| formula | space group | system | functional | remark | result | lab value |
|---|---|---|---|---|---|---|
| KSmS₂ | No. 166 | - | DFT-PBEsol | - | theoretical density 4.003 g cm⁻³; mean nearest-neighbour (NN) spacing 2.888 angstrom; cell parameter a 4.109 angstrom; cell length c 21.58 angstrom; average distance from the S site to its 6 nearest neighbors 2.989 angstrom | a = 4.107, c = 21.76 Å (α-NaFeO2 type, X-ray diffraction) |
| Rb₂NaFeBr₆ | No. 225 | - | DFT-PBEsol | not the ground state | theoretical density 3.929 g cm⁻³; mean nearest-neighbour (NN) spacing 2.808 angstrom; cell parameter a 10.72 angstrom; average distance from the Rb site to its 12 nearest neighbors 3.794 angstrom | - |
| CoIn2 | Fm-3m | - | DFT-r2SCAN | doubtful: a missing or small moment may come from starting with too little spin, or none | theoretical density 8.260 g cm⁻³; mean nearest-neighbour (NN) spacing 2.661 angstrom; cell parameter a 6.145 angstrom; average distance from the Co site to its 8 nearest neighbors 2.661 angstrom | CoIn2 (CuMg2 type, Fddd): density = 8.68 g/cm³ |
| Sr₄GeTeSe₄ | No. 87 | - | DFT-r2SCAN | - | theoretical density 4.698 g cm⁻³; mean nearest-neighbour (NN) spacing 3.053 angstrom; cell parameter a 9.932 angstrom; cell length c 6.210 angstrom; average distance from the Sr site to its 6 nearest neighbors 3.149 angstrom | - |
| Ir4SiGe | Pmn21 | - | DFT-r2SCAN | - | theoretical density 17.37 g cm⁻³; mean nearest-neighbour (NN) spacing 2.453 angstrom; cell parameter a 4.024 angstrom; lattice constant b 5.344 angstrom; cell length c 7.732 angstrom; average distance from the Ir site to its 13 nearest neighbors 2.762 angstrom | - |
| InNbH5 | Imma | - | DFT-PBEsol | - | theoretical density 5.324 g cm⁻³; mean nearest-neighbour (NN) spacing 1.606 angstrom; cell parameter a 5.674 angstrom; lattice constant b 5.800 angstrom; cell length c 8.065 angstrom; first-shell ⟨d⟩ at the H site 1.422 angstrom | - |
| Ag₃NbS₃Se | No. 160 | - | DFT-HSE06 | - | theoretical density 4.222 g cm⁻³; mean nearest-neighbour (NN) spacing 2.416 angstrom; cell parameter a 8.796 angstrom; cell length c 10.42 angstrom; average distance from the Ag site to its 6 nearest neighbors 2.744 angstrom | - |
| PdAuSn | No. 160 | - | DFT-r2SCAN | - | theoretical density 11.34 g cm⁻³; mean nearest-neighbour (NN) spacing 2.705 angstrom; cell parameter a 3.966 angstrom; cell length c 13.61 angstrom; average distance from the Au site to its 3 nearest neighbors 2.776 angstrom | - |
| C8O4S2 | Pnnm | - | r2SCAN+D3(BJ) | - | theoretical density 1.884 g cm⁻³; mean nearest-neighbour (NN) spacing 1.324 angstrom; cell length c 11.17 angstrom; average distance from the S site to its 2 nearest neighbors 1.724 angstrom | - |
| Cd₆S₃Se₂Te | No. 160 | - | DFT-r2SCAN | - | theoretical density 5.188 g cm⁻³; mean nearest-neighbour (NN) spacing 2.599 angstrom; cell parameter a 4.302 angstrom; cell length c 63.28 angstrom; average distance from the Cd site to its 4 nearest neighbors 2.639 angstrom | - |
| gamma-Mg₂GeO₄ | - | - | DFT-PBEsol | - | theoretical density 4.365 g cm⁻³; mean nearest-neighbour (NN) spacing 1.868 angstrom; cell parameter a 8.261 angstrom; average distance from the Ge site to its 4 nearest neighbors 1.790 angstrom | density = 4.38 g/cm³ (spinel), a = 8.255 Å (spinel, high-pressure phase) |
| Ge₂Bi₂Te₅ | No. 1 | ordered, space group P1, 61% unlike pairs | DFT-HSE06 | - | theoretical density 6.697 g cm⁻³; mean nearest-neighbour (NN) spacing 2.836 angstrom; cell parameter a 7.618 angstrom; lattice constant b 7.678 angstrom; cell length c 11.48 angstrom | Ge2Bi2Te5 (trigonal, P-3m1): density = 7.17 g/cm³ (293 K, from X-ray cell) |
| Cu3IrZn8 | Pm-3m | - | DFT-r2SCAN | - | theoretical density 7.957 g cm⁻³; mean nearest-neighbour (NN) spacing 2.480 angstrom; cell parameter a 5.739 angstrom; average distance from the Zn site to its 4 nearest neighbors 2.485 angstrom | - |
| Cu4CdHgSn2Se4Te4 | Amm2 | - | DFT-r2SCAN | - | theoretical density 6.173 g cm⁻³; mean nearest-neighbour (NN) spacing 2.531 angstrom; cell parameter a 8.602 angstrom; lattice constant b 8.568 angstrom; cell length c 11.90 angstrom; average distance from the Cd site to its 4 nearest neighbors 2.758 angstrom | - |
| Pd₂AuIn | No. 131 | - | DFT-r2SCAN | - | theoretical density 12.95 g cm⁻³; mean nearest-neighbour (NN) spacing 2.785 angstrom; cell parameter a 6.665 angstrom; cell length c 6.058 angstrom; average distance from the In site to its 14 nearest neighbors 2.976 angstrom | - |
| PbHgSSe | No. 156 | - | DFT-PBEsol | - | theoretical density 6.919 g cm⁻³; mean nearest-neighbour (NN) spacing 2.668 angstrom; cell parameter a 4.204 angstrom; cell length c 8.136 angstrom; average distance from the Pb site to its 4 nearest neighbors 2.930 angstrom | - |